Formula  Symmetry  Case  Theory  Remark  Result
ordered CuZn0.5Hg1.5BSe4  C2  -  DFT (PBEsol)  -  ΔH_mix relative to CuHg2BSe4 (I-4) and CuZn2BSe4 (I-4) -1.415 meV/atom
TiMo5Pt2  P-4m2  neutral titanium vacancy (V_Ti), supercell size: 32 atoms  HISS  -  electronic density of states near the Fermi level (within about 0.4 eV) 0.679 states/eV per atom
Ta4WMo  P4/mmm  (110) surface, 4.5 Å film  hybrid DFT (HSE06)  -  WF 4.70 eV
Cd5ZnSTe5  P3m1  neutral Cd vacancy (site 4 of 5), 36-atom cell, from the pure elements  GAM  doubtful: it includes the strain energy of another functional's geometry  formation enthalpy 2.56 eV
RuFeIr4  Pmmm  (110) surface, thickness t = 4.4 Å  DFT (r2SCAN)  doubtful: the cells may be in different spin or electronic states, so their differences needn't come from the stated change  net spin moment 0.48 μB/atom
YHOSe  P21/m  (100) surface, thickness t = 5.1 Å  DFT (PBEsol)  -  CBM depth below vacuum 2.89 eV
La2FeIn8  P4/mmm  -  r²SCAN+rVV10  not the ground state  electronic density of states near the Fermi level (within about 0.4 eV) 0.482 states/eV per atom; spin polarization around the Fermi energy -13.23 %; max. atomic spin moment ms 2.608 Bohr magnetons
Ti3TaGa2N2  P3m1  tin atom occupying a titanium lattice site (Sn_Ti) (site 2 of 3), sublattice concentration 1/12  hybrid DFT (HSE06)  -  ΔE_sub 4.82 eV